First-principles data

| Crystal | Space group | Method | Remark | Enthalpy of formation [eV/atom] | expt. |
|---|---|---|---|---|---|
| YZrAg2 | Amm2 | hybrid DFT (HSE06) | - | -0.05 | - |
| TaHf3CN3 | P4/mmm | DFT (PBEsol) | - | -1.56 | - |
| GaZn2CaSi | I4mm | hybrid DFT (HSE06) | - | -0.35 | - |
| TiNbCr4 | F-43m | DFT (LDA) | - | -0.09 | - |
| V2TaC | P63/mmc | MACE-MPA-0 (machine-learned potential) | - | -0.38 | - |
| ordered Zr0.25Ti0.75S2 | R-3m | hybrid DFT (HSE06) | - | -1.51 | - |
| Sn2Si5C | Cmm2 | PET-MAD-S 1.6 (machine-learned potential) | - | 0.34 | - |
| Lu6As2PSb3 | C2/m | hybrid DFT (HSE06) | - | -1.44 | - |
| YNbSe4 | I41/a | DFT (r2SCAN) | - | -1.21 | - |
| Ba2AuAs | R-3m | DFT (r2SCAN) | - | -1.11 | - |
| SnS2 | Pa-3 | PET-OMat-S (machine-learned potential) | - | -0.19 | SnS2 (trigonal, P-3m1): formation enthalpy -168 kJ/mol, or -0.58 eV/atom |
| HfHgTe2 | R-3m | hybrid DFT (HSE06) | doubtful: it includes the strain energy of another functional's geometry | -0.72 | - |
| SnZnAl | P63mc | AM05 | - | 0.17 | - |
| GaPdHf | P-6m2 | r²SCAN+SOC | - | -0.69 | - |
| ScGaO3 | R3c | DFT (r2SCAN) | - | -2.92 | - |
| GaAlCdSe3Te | P1 | WC | doubtful: it includes the strain energy of another functional's geometry | -0.58 | - |